LiCN4H2O, ultrathin sheet; r²SCAN+D4; conduction band minimum below the vacuum level 1.35 eV
orthorhombic BaPb4Se5 [Immm], (010) surface plane, film thickness 12.4 Å; DFT-HSE06; conduction band minimum below the vacuum level 2.85 eV